| formula | case | method | remark | result |
|---|---|---|---|---|
| gas-phase reaction InCl2(NEtMe) → InCl2(NHMe) + C2H4 | - | r2SCAN-D4//ωB97M-V | not checked against measurements | activation enthalpy at 298 K (one step) 242.2 kJ/mol |
| gas-phase abstraction Ru(cymene)(chd) + H → Ru(cyclo[CH2CHCHCHCHCH])(cymene) + H2 | chd: 1,3-cyclohexadiene, cymene: p-cymene | PW6B95-D3(BJ)//ωB97X-D3(BJ) | the same calculation in ωB97M-V missed its lab check on activation energies | activation enthalpy at 298 K (from separated reactants, doublet path) 2.1 kJ/mol |
| the gas-phase oxidative addition Ir(acac)(cod) + SiH4 → IrH(SiH3)(acac)(cod) | acac: acetylacetonate, cod: 1,5-cyclooctadiene | PBE0-D3(BJ)//ωB97X-D3(BJ) | the same calculation in ωB97M-V missed its lab check on activation energies | activation enthalpy at 298 K (from separated reactants, singlet path) 19.7 kJ/mol |
| gas-phase reaction of RhH(CO)3 with H2O giving the oxidative-addition product RhH2(OH)(CO)3 | - | PW6B95-D3(BJ)//ωB97X-D3(BJ) | the same calculation in ωB97M-V missed its lab check on activation energies | activation enthalpy at 298 K (from separated reactants, singlet path) 167.3 kJ/mol |